Relaxed structures from a DFT study of interstitial O near the interface of HfO2/SiO2 on Si(110)

They can include metastable forms and reference structures, such as a clean host or a free molecule. Learned potentials proposed many of the starting structures, and made any amorphous part.

A periodic cell (H8Hf68O261Si244, charge -1, net moment 1 μB), relaxed in HSE06:
581
Lattice="10.8885 11.549 0 -10.8885 11.549 0 -0.6497 0.8591 35.8661" pbc="T T T"
Si 2.401 5.851 0.182
Si 2.402 17.397 0.184
Si -2.866 5.992 0.296
Si 1.176 7.904 0.329
Si -4.174 7.966 0.275
Si 6.718 7.964 0.271
Si -8.339 9.853 0.253
Si 2.548 9.855 0.252
Si -2.985 10.031 0.345
Si 7.905 10.03 0.343
Si -2.864 17.536 0.303
Si 1.177 19.45 0.328
Si -4.123 15.503 0.369
Si 6.768 15.504 0.369
Si 1.115 3.935 0.544
Si -4.388 11.923 0.528
Si 6.502 11.922 0.527
Si -2.779 13.59 0.532
Si 8.11 13.589 0.528
Si -8.296 13.678 0.474
Si 2.592 13.678 0.479
Si -9.65 11.765 0.568
Si 1.237 11.766 0.57
Si 1.115 15.483 0.552
Si 3.929 5.954 2.087
Si 3.929 17.502 2.091
Si -5.581 7.897 2.194
Si 5.309 7.897 2.189
Si -6.999 9.787 2.229
Si 3.891 9.788 2.224
Si -1.547 5.97 2.283
Si -0.164 7.908 2.29
Si -1.556 9.845 2.272
Si -5.536 15.607 2.283
Si 5.354 15.607 2.286
Si -1.546 17.519 2.289
Si -0.162 19.457 2.292
Si -1.555 21.393 2.271
Si -1.443 2.087 2.425
Si -0.189 4.046 2.448
Si -5.708 11.744 2.402
Si 5.182 11.744 2.401
Si -1.445 13.637 2.43
Si -6.955 13.716 2.383
Si 3.935 13.717 2.387
Si -0.116 0.159 2.459
Si -0.117 11.71 2.46
Si -0.189 15.596 2.457
Si 2.595 5.976 4.115
Si 2.595 17.525 4.12
Si -2.879 5.984 4.214
Si -4.267 7.882 4.169
Si 1.193 7.88 4.209
Si 6.62 7.882 4.165
Si -8.316 9.781 4.204
Si -2.891 9.798 4.211
Si 2.571 9.782 4.198
Si 7.997 9.797 4.21
Si -4.245 11.723 4.239
Si 6.644 11.723 4.237
Si -4.226 15.61 4.23
Si 6.664 15.609 4.235
Si -2.879 17.534 4.216
Si 1.193 19.429 4.215
Si 1.211 4.078 4.305
Si -9.637 11.721 4.312
Si 1.252 11.722 4.311
Si -8.345 13.695 4.269
Si -2.902 13.658 4.262
Si 2.546 13.696 4.275
Si 7.988 13.656 4.258
Si 1.212 15.627 4.314
Si -1.525 5.973 6.138
Si 3.916 5.965 6.093
Si -5.602 7.876 6.104
Si -0.147 7.879 6.143
Si 5.282 7.878 6.098
Si -6.947 9.799 6.129
Si -1.524 9.797 6.14
Si 3.938 9.8 6.123
Si -5.605 11.734 6.142
Si 5.282 11.735 6.138
Si -5.601 15.598 6.133
Si 5.292 15.6 6.143
Si -1.526 17.524 6.141
Si 3.92 17.514 6.098
Si -1.527 21.345 6.142
Si -1.517 2.116 6.173
Si -0.162 4.054 6.213
Si -0.164 11.73 6.164
Si 10.723 11.726 6.164
Si -6.951 13.671 6.152
Si -1.519 13.666 6.179
Si 3.939 13.674 6.16
Si -0.163 15.604 6.223
Si -0.146 19.429 6.152
Si -2.892 5.969 8.047
Si -4.27 7.873 8.036
Si 1.23 7.888 8.046
Si 6.61 7.875 8.028
Si -9.659 11.727 8.031
Si 1.232 11.733 8.031
Si 6.637 11.74 8.048
Si -2.9 17.519 8.039
Si 1.211 4.032 8.129
Si 2.58 5.949 8.062
Si -8.299 9.806 8.065
Si -2.907 9.794 8.056
Si 2.581 9.807 8.054
Si 7.976 9.794 8.059
Si -4.25 11.736 8.055
Si -8.313 13.664 8.065
Si -2.886 13.666 8.103
Si 2.579 13.672 8.077
Si 8.006 13.664 8.097
Si -4.249 15.587 8.057
Si 1.211 15.588 8.143
Si 6.645 15.588 8.071
Si 2.582 17.5 8.066
Si 1.233 19.438 8.06
Si -1.443 5.978 9.9
Si 5.242 7.872 9.946
Si -0.183 11.717 9.869
Si 5.255 11.732 9.942
Si -1.474 17.533 9.898
Si -0.186 23.258 9.87
Si -1.484 2.101 10.004
Si 3.911 5.915 10.031
Si -5.633 7.863 9.957
Si -0.126 7.911 9.954
Si -6.974 9.807 10.031
Si -1.53 9.805 9.964
Si 3.908 9.814 10.012
Si -5.621 11.737 9.958
Si -6.989 13.665 10.006
Si -1.481 13.657 10.01
Si 3.897 13.677 10.027
Si -5.584 15.561 9.992
Si 5.316 15.573 10.016
Si 3.916 17.466 10.034
Si -0.137 19.451 9.963
Si -1.535 21.349 9.969
Si -0.147 4.04 10.062
Si -0.161 15.608 10.072
Si -2.782 5.978 11.765
Si -4.162 7.851 11.785
Si 1.273 7.87 11.838
Si 6.693 7.87 11.774
Si -9.763 11.716 11.758
Si 1.122 11.718 11.76
Si 6.644 11.73 11.807
Si -4.229 11.759 11.83
Si -8.502 13.694 11.832
Si -4.033 15.554 11.783
Si 6.876 15.56 11.821
Si -2.816 17.535 11.775
Si -2.873 9.82 11.907
Si 8.038 9.805 11.932
Si 8.064 13.561 11.934
Si 2.366 13.706 11.854
Si 1.234 19.396 11.877
Si 2.533 5.912 11.981
Si -8.377 9.822 11.959
Si 2.539 9.841 11.956
Si -2.781 13.59 11.969
Si 2.544 17.474 11.988
Si 1.031 4.021 12.111
Si 1.027 15.606 12.129
Si -5.509 15.639 13.51
Si 5.382 15.639 13.535
Si -5.738 11.957 13.586
Si 5.152 11.968 13.572
Si -7.037 13.874 13.587
Si 3.844 13.883 13.592
Si -5.496 7.987 13.668
Si 5.376 7.995 13.679
Si -6.79 9.893 13.719
Si -0.15 11.689 13.702
Si -0.161 23.268 13.688
Si 4.069 5.988 13.786
Si 0.016 7.909 13.771
Si -1.439 9.691 13.794
Si 4.097 9.914 13.756
Si -1.634 17.522 13.778
Si 4.075 17.539 13.797
Si -0.099 19.295 13.78
Si -1.389 21.226 13.844
Si 9.14 13.392 14.043
Si -0.399 3.797 14.14
Si -1.668 13.438 14.103
Si -0.465 15.532 14.146
Si -1.07 6.008 14.574
O 1.206 11.775 14.679
O -9.737 12.003 14.692
H -2.522 6.244 14.832
H -4.997 12.182 14.827
H 5.923 12.234 14.786
O -4.536 8.337 14.947
O 6.361 8.323 14.949
H -2.625 17.735 14.869
O 0.995 8.284 15.075
O -7.555 14.306 15.117
O 3.297 14.321 15.118
O -2.142 9.326 15.249
O -5.235 15.504 15.173
O 5.631 15.494 15.2
O 0.81 19.243 15.183
O 3.521 5.452 15.273
O -7.036 9.641 15.337
O 3.511 17.011 15.284
O -2.16 20.909 15.27
O 3.901 9.732 15.39
O -2.655 13.024 15.381
O 8.211 12.99 15.373
O 0.262 3.6 15.641
O 0.202 15.783 15.658
Si -6.757 15.566 15.832
Si 4.109 15.569 15.846
O -0.128 5.965 15.907
Si -3.611 9.221 15.925
Si 7.253 9.241 15.928
O -4.026 10.783 16.119
O 6.806 10.794 16.112
Si -9.659 11.532 16.224
O 0.475 21.65 16.19
Si 1.26 11.613 16.275
Si 0.916 20.138 16.515
Si 0.925 8.768 16.604
O 0.39 10.307 16.643
Si -3.27 12.139 16.619
Si 7.592 12.132 16.624
O -8.186 11.328 16.843
Si -7.464 9.881 16.856
Si 3.464 9.983 16.903
O 2.738 11.435 16.89
O 0.587 12.882 16.941
Si -0.138 4.604 16.955
O 2.418 8.789 17.236
O -10.434 12.499 17.191
Si -0.17 16.077 17.193
O 2.397 20.201 17.161
O -3.708 8.475 17.337
O 7.169 8.508 17.347
O -1.521 16.965 17.342
O -1.705 5.07 17.403
O -6.806 15.457 17.419
O 4.039 15.464 17.434
O -4.355 12.972 17.511
O 6.533 12.986 17.534
O 8.749 11.632 17.642
O -2.085 11.685 17.623
O -0.041 8.06 17.655
O -0.093 19.65 17.652
O -0.365 3.232 17.979
O 1.03 5.237 17.976
O 1.021 16.847 17.973
O -6.394 9.899 18.068
O 4.536 9.993 18.117
O -0.504 14.763 18.07
Si 0.468 1.985 18.405
Si 0.476 13.536 18.39
O -3.855 17.474 18.638
Si -2.293 5.644 18.721
O -3.888 5.855 18.731
Si -2.268 17.344 18.701
O -8.925 13.828 19.016
O 1.917 13.926 19.029
O -1.909 7.257 19.089
Si -4.371 13.36 19.093
Si 6.513 13.376 19.116
Hf -4.013 7.907 19.168
Si -0.423 7.961 19.195
O -1.914 18.915 19.152
Hf -4.044 19.531 19.184
Si -0.421 19.603 19.208
O -3.592 14.731 19.326
Hf -7.271 15.265 19.321
O 7.284 14.742 19.377
Hf 3.645 15.292 19.358
Hf -1.746 11.113 19.461
Hf 9.141 11.206 19.502
Si 1.204 5.504 19.553
O 4.754 7.934 19.645
Si -6.659 9.489 19.634
O -0.082 12.552 19.585
Si 1.235 17.142 19.574
O -0.151 1.126 19.706
O -6.096 7.92 19.677
Si 4.219 9.512 19.653
O -5.876 13.607 19.745
O 2.797 5.552 19.822
O 5.002 13.619 19.76
O 2.821 17.145 19.799
O -3.165 9.616 19.859
O 7.719 9.66 19.884
O -3.609 12.169 19.94
O 0.595 18.597 19.945
O 0.555 6.95 19.972
O -0.538 9.397 19.955
O 7.268 12.193 19.981
O -0.521 21.032 19.961
O -8.148 9.795 20.128
O 2.732 9.835 20.134
O -1.921 16.573 20.08
O -1.926 4.992 20.167
O 0.564 4.347 20.494
O 0.55 16 20.476
O -5.888 16.344 20.48
O 4.991 16.343 20.559
O 5.234 10.125 20.748
O -5.651 10.168 20.692
Hf -3.916 16.118 20.701
Hf -3.912 4.569 20.774
O -4.217 18.294 21.003
O -4.196 6.738 21.054
Hf -9.291 13.049 21.063
Hf 1.615 13.01 21.058
O -7.885 14.514 21.136
O 2.991 14.509 21.137
Hf 4.458 6.645 21.382
Hf 4.5 18.221 21.439
O -1.842 11.301 21.496
Hf -3.969 10.778 21.561
Hf 6.916 10.773 21.594
O 9.026 11.297 21.551
O -7.727 12.043 21.786
O 3.174 12.04 21.8
Hf -0.795 4.633 21.935
Hf -6.298 13.647 21.95
Hf -0.814 16.284 21.922
O 3.068 7.974 22.011
O -10.173 11.216 21.989
O 0.718 11.206 21.966
Hf 4.586 13.662 21.976
O -4.507 14.624 22.046
O 3.101 19.541 22.046
O -1.35 7.474 22.125
Hf -8.408 10.02 22.13
Hf 2.476 10.004 22.139
O 6.382 14.611 22.097
O -1.365 18.982 22.089
Hf -0.901 9.445 22.216
Hf -0.912 20.98 22.223
O -2.849 16.594 22.514
O -2.819 5.031 22.577
O -3.11 9.234 22.585
O -5.226 12.006 22.617
O 5.655 12.017 22.631
O -3.103 20.761 22.594
O -1.461 2.86 22.72
O -1.432 14.484 22.692
O 1.001 2.179 22.833
O 3.387 5.588 22.782
Hf -3.152 7.139 22.828
O 1.011 13.703 22.809
O 3.389 17.154 22.807
Hf -3.186 18.682 22.807
O 0.939 8.798 22.95
O 0.937 20.339 22.922
O 0.499 5.563 22.998
O 0.517 17.129 23.002
O -5.286 7.407 23.133
O 5.581 7.401 23.094
Hf 10.139 12.422 23.238
Hf -0.763 12.452 23.217
Hf 1.766 6.985 23.439
Hf 1.782 18.55 23.458
O -7.131 14.441 23.714
Hf -3.314 14.49 23.729
O 3.746 14.456 23.723
O -7.108 10.037 23.759
O 3.77 10.024 23.762
O -2.662 12.567 23.846
Hf 7.575 14.444 23.773
O -1.111 10.52 23.876
O 8.234 12.509 23.921
O -1.096 22.03 23.892
O -4.916 16.245 24.447
O 5.959 16.235 24.482
Hf -6.883 16.385 24.507
Hf 3.998 16.396 24.535
Hf -6.027 8.509 24.627
Hf 4.861 8.491 24.612
O -4.613 10.131 24.645
O 6.265 10.127 24.632
Hf -5.914 11.692 24.565
Hf 4.952 11.676 24.569
Hf -8.975 13.844 24.728
Hf 1.896 13.857 24.723
O -2.565 18.275 24.75
O -2.573 6.742 24.779
O 3.313 7.114 24.831
O -4.832 13.433 24.798
O 6.046 13.413 24.822
O 3.32 18.68 24.856
O -10.678 12.683 25.011
O 0.179 12.719 24.998
O 3.112 12.338 25.247
O 2.086 4.276 25.259
O -7.75 12.329 25.26
O 2.075 15.835 25.273
O 0.675 6.804 25.371
Hf -2.617 10.529 25.4
Hf 8.27 10.557 25.402
O 0.679 18.371 25.371
O -2.941 15.084 25.64
O -2.954 3.52 25.67
Hf -3.754 5.454 26.026
O -5.035 7.091 26.018
O -1.187 9.215 25.985
Hf -3.751 17.002 26.008
O -5.035 18.644 25.995
O -1.221 20.756 26.004
Hf -1.098 7.337 26.126
Hf -1.105 18.885 26.118
O -2.012 12.027 26.454
O 8.911 12.019 26.485
O 3.896 5.411 26.644
O -6.394 9.239 26.605
O 4.481 9.227 26.589
O -5.628 11.81 26.634
O 5.209 11.806 26.634
Hf -4.435 13.897 26.736
O 3.88 16.968 26.663
Hf 1.758 5.673 26.787
Hf 6.425 13.904 26.756
Hf 1.741 17.238 26.803
O -9.28 13.605 26.884
O 1.586 13.608 26.878
Hf -0.113 12.079 27.033
O -3.52 9.845 27.08
O 7.341 9.891 27.079
Hf -10.978 12.073 27.051
O -6.472 14.11 27.211
O 4.395 14.119 27.22
O -2.306 6.135 27.337
O -2.318 17.694 27.33
O -9.15 10.835 27.381
O 1.719 10.844 27.365
Hf -7.631 12.353 27.405
Hf 3.231 12.357 27.402
O -4.655 15.825 27.406
O 6.22 15.83 27.431
Hf -6.443 7.346 27.465
Hf 4.444 7.338 27.452
O 0.148 4.69 27.577
O 2.429 7.539 27.606
O 0.13 16.235 27.571
O 2.432 19.098 27.615
Hf -5.17 10.211 27.91
Hf 5.685 10.215 27.903
O -0.151 7.444 27.998
O -0.139 18.975 27.988
Hf 1.111 9.047 28.265
Hf 1.114 20.594 28.277
Hf -6.484 15.739 28.418
Hf 4.38 15.749 28.43
O -0.415 1.768 28.483
O 2.465 4.56 28.465
O -0.502 10.466 28.483
O 6.832 13.14 28.503
O -4.047 13.185 28.511
O -0.439 13.315 28.466
O 2.44 16.115 28.477
O -0.491 22.011 28.496
Hf 1.044 3.056 28.695
Hf 1.023 14.603 28.688
O -5.551 8.513 28.942
O 5.322 8.51 28.93
Hf -1.116 5.687 28.982
O -6.595 11.442 29.013
O 4.263 11.441 29.012
Hf -1.13 17.234 28.977
O -5.986 17.618 29.024
O 4.883 17.625 29.041
O -8.254 13.387 29.267
O 2.615 13.393 29.265
O -2.63 4.634 29.735
O -2.838 11.301 29.682
O 8.067 11.293 29.715
O -2.641 16.18 29.737
Si -1.369 10.657 29.847
Si -1.35 22.209 29.865
Si -3.572 12.715 29.965
Si 7.312 12.7 29.968
O 0.195 4.344 30.137
O 1.743 8.968 30.071
O 0.181 15.89 30.133
O 1.75 20.514 30.081
O -6.209 14.851 30.323
O 4.671 14.852 30.327
O -1.65 9.194 30.373
O -1.607 20.747 30.404
Hf -5.532 7.237 30.638
Hf 5.359 7.237 30.623
Hf -6.784 12.693 30.584
Hf 4.092 12.695 30.58
O -2.551 13.751 30.638
O 8.323 13.752 30.63
O -1.169 18.298 30.648
O -1.161 6.754 30.654
O -0.459 11.504 30.872
O -4.859 12.47 30.901
O 6.017 12.46 30.895
O -0.431 23.062 30.876
O -3.669 7.58 31.034
O -3.668 19.153 31.008
Si -2.719 3.751 31.072
Si -2.718 15.3 31.077
Si -2.107 7.916 31.216
Si -2.104 19.466 31.218
O -6.897 8.403 31.397
O 3.988 8.397 31.381
Si 2.396 8.495 31.489
Si 2.399 20.045 31.5
O 0.437 2.331 31.668
Si 0.051 3.909 31.707
O 0.424 13.874 31.658
Si 0.047 15.455 31.704
Si -5.694 15.605 31.716
Si 5.19 15.605 31.72
O -6.041 17.154 31.702
O 4.838 17.153 31.711
O 1.79 7.055 31.913
O -4.1 15.453 31.888
O 6.787 15.459 31.881
O 1.796 18.602 31.92
O -1.501 4.087 32.111
O -7.587 11.783 32.13
O 3.291 11.791 32.127
Si -11.092 12.46 32.144
Si -0.22 12.455 32.136
O -1.501 15.641 32.115
O 1.1 4.675 32.665
O 1.996 9.523 32.656
O 1.104 16.217 32.658
O 1.993 21.073 32.665
O -1.909 8.325 32.771
O -6.459 14.674 32.827
O 4.43 14.672 32.831
O -1.928 19.85 32.78
O -1.603 12.657 32.942
O 9.294 12.657 32.941
Si -8.597 11.034 33.143
Si 2.282 11.035 33.136
O -10.012 11.801 33.13
O 0.862 11.792 33.117
Si 1.289 6.208 33.181
Si 1.292 17.749 33.182
O -0.176 6.63 33.683
O -0.173 18.17 33.68
Si -1.312 7.677 34.097
Si -1.311 19.212 34.102
O 2.274 6.418 34.473
Si -1.923 12.695 34.515
Si 8.966 12.695 34.512
Si -6.524 14.616 34.453
Si 4.363 14.614 34.457
O 2.275 17.957 34.477
O -8.132 10.931 34.706
O 2.746 10.934 34.7
O -2.465 6.881 34.9
H 5.17 8.788 34.945
O -2.712 11.328 34.907
O 8.176 11.328 34.903
O -2.737 14.035 34.939
O 8.149 14.035 34.933
O -8.064 14.618 34.94
O 2.823 14.617 34.944
O -2.455 18.412 34.913
H -5.724 8.793 34.95
O -0.635 8.829 35.012
O -5.841 13.248 35.006
O 5.047 13.246 35.007
O -5.764 15.961 34.967
O 5.123 15.959 34.971
O -0.634 20.369 35.011
O -0.508 12.791 35.247
O -0.512 1.242 35.251
H -0.477 4.618 35.272
H -0.481 16.166 35.282
